Computed values

Calculations on the (001) surface of MoIr2 (I41/amd) (5.8 Å film) with HLE17 yield an electron work function of 5.33 eV.

With HISS+SOC, we obtain for the (10-11) surface of rhombohedral ULi6O6 (R-3m, No. 166) (15.5 Å film) an ionization energy of 6.09 eV.

With PBEsol, we obtain for the neutral Zn vacancy (next to 2 Rh and 8 Zn) in triclinic Zn11RhLa (P-1, No. 2) (26-atom cell) a mean density of states in a window of roughly ±0.4 eV centred on E_F of 0.423 states/eV per atom.

With OFR2, we obtain for triclinic Zn5AlSeTe5 (P1, No. 1) (far pair) a calculated largest energy gap near the Fermi level of 1.130 eV and a calculated gap between the highest occupied and lowest unoccupied levels of 0.000 eV.

With AM05, we obtain for Li on the Al site (next to 6 Al and 8 Ru) in tetragonal Al3Ru2 (I4/mmm, No. 139) (1 in 15) (remark: doubtful: it includes the strain energy of another functional's geometry) a ΔE_sub of 2.36 eV.

With PBEsol, we obtain for the (100) surface of monoclinic MgSbSe2I (C2/m, No. 12) (19.8 Å film) a surface energy γ of 0.26 J/m2.

Calculations on the (001) surface of triclinic Ba2Se3 (P-1, No. 2) (19.5 Å film) with PBEsol yield an ionization energy of 3.94 eV.

With r²SCAN, we obtain for Pb on the Sn site in cubic SnAg7 (Fm-3m, No. 225) (1 in 4) a unit-cell edge length a of 8.341 Å, a mean dopant–neighbour distance over the 12 closest atoms of 2.982 Å and a lattice volume change on a per-atom basis of 0.903 %.

Calculations on Bi substituting for Sn in Au4In2SnSb (I4/mmm) (1 in 4) with r²SCAN (remark: doubtful) yield a ΔE_sub of 0.28 eV.

With PET-OMAD-S (machine-learned potential), we obtain for tetragonal AgLi2PSe4 (I-42m, No. 121) a shear modulus (VRH average) of 10.89 GPa, a Young's modulus (Voigt–Reuss–Hill average) of 29.62 GPa, an elastic stiffness constant C11 of 51.18 GPa, an elastic stiffness constant C12 of 35.08 GPa, an elastic stiffness constant C13 of 27.96 GPa and an elastic stiffness constant C33 of 39.65 GPa.

With HSE06, we obtain for Ti on the Ga site in wurtz-stannite GaCd2AgS4 (1 in 4) a unit-cell edge length a of 8.200 Å, a b lattice parameter of 6.990 Å, a unit-cell parameter c of 6.656 Å, a mean dopant–neighbour distance over the 4 closest atoms of 2.359 Å and a lattice volume change on a per-atom basis of 0.729 %.

With PBEsol, we obtain for the (010) surface of orthorhombic CoFe3Mn (Imm2, No. 44) (5.2 Å film) an electron work function of 4.88 eV.

Calculations on triclinic TaBiO4 (P-1, No. 2) with r²SCAN (remark: doubtful: it includes the strain energy of another functional's geometry) yield an E_form of -2.40 eV/atom.

Calculations on the (11-20) surface of trigonal TiZrHf2N4 (P3m1, No. 156) (6.2 Å film) with SOGGA yield a mean density of states in a window of roughly ±0.2 eV centred on E_F of 0.610 states/eV per atom.

Calculations on Pb on the In site (6-fold site) in a sheet of In3Se4 (1 in 12) with LDA yield a ΔE_sub of 0.34 eV.

Calculations on the (100) surface of orthorhombic Au2RbAsS4 (I222, No. 23) (9.3 Å film) with vdW-DF-C09 yield an E_vac − E_CBM of 4.16 eV.